Calculated properties

Crystal, Symmetry, Functional, Remark, Result
SnS(100)/MgBr₂(0001), -, r2SCAN+rVV10, -, work of separation W_sep 0.218 J/m^2; shortest film–substrate distance 3.61 Å; interface dipole barrier 0.188 eV
Cu6 Ge1 In1, P-6m2, r2SCAN+rVV10, -, computed E_g 0.00 eV
TiSi2 on AlAs(001), -, DFT (r2SCAN), -, interface energy 1.51 J/m^2
"ZnTe(111)A on top of hexagonal MoS₂(0001), lattice match 2", -, r2SCAN+rVV10 with HSE06 band edges, -, valence-band edge of ZnTe above that of MoS₂ 0.910 eV; conduction-band edge of ZnTe above that of MoS₂ 1.50 eV
Al1 N1 Zr3, Cmcm, DFT (r2SCAN), -, volumetric mass density 5.97 g/cm3; ΔE vs. competing phases -44 meV per atom; cohesive energy of the solid 6.19 eV per atom; DOS at the Fermi level 0.51 per eV per atom
"IrO₂(101)/rhombohedral LaAlO₃(10-11), lattice match 3", -, r2SCAN+rVV10, this method failed a lab check: work of separation, work of separation W_sep 1.74 J/m^2
La3 Mg1 N1, Pm-3m, DFT (r2SCAN), -, net magnetization 0.00 μ_B/atom
InAs(100)/SnS₂(0001), -, r2SCAN+rVV10, -, work of separation W_sep 0.275 J/m^2; shortest film–substrate distance 2.85 Å; interface dipole barrier -0.347 eV